Calculated properties

Q: What does r²SCAN give for a neutral vacancy on the Mn sublattice (V_Mn) in NaMnO4 [P2_1/c] (supercell of 24 atoms) (remark: doubtful: the result may have an error that comes from the set-up or the analysis)?
A: The mean outward shift of the defect site's first shell of neighbours is -1.347 Å.

Task: estimate the r2SCAN+D3(BJ) result for neutral I on the Cl site (I_Cl) (site 2 of 3) in VCl2I [Amm2] (supercell of 32 atoms).
Answer: mean outward shift of the defect site's first shell of neighbours 0.019 Å and largest shift of a host atom 0.070 Å

Task: estimate the r²SCAN result for a neutral vacancy on the Zn sublattice (V_Zn) (site 3 of 3) in MgPd6Zn5 [Cmmm] (supercell of 36 atoms).
Answer: mean outward shift of the defect site's first shell of neighbours -0.031 Å and largest shift of a host atom 0.057 Å

Q: What does r²SCAN give for a neutral Pb-on-Se antisite (next to 4 Pb and 2 Sn) in Pb4SnSe2Te3 [Cm] (30-atom cell)?
A: The mean outward shift of the defect site's first shell of neighbours is 0.054 Å and the largest shift of a host atom is 0.330 Å.